First-principles data

crystal, case, method, remark, ECN_av(La), average bond length around lanthanum [Å], mean Bader charge qB of lanthanum [e], d_min(La–La) [Å], minimum distance r_min from La to the O vacancy site [Å], mean per-bond change in bond vector at large distances from the dopants [Å]
"freestanding ZrO2 membrane with (001) faces and 6 cation layers, derived from the monoclinic P21/c polymorph", "2×1 in-plane supercell, bare slab, 2 La replacing Zr plus 1 O vacancy in a 54 Å² cell, dopants in the film's middle layers", r²SCAN+rVV10, not checked against measurements; the doped film is only metastable, 7.15, 2.452, 2.17, 5.01, 2.22, 0.15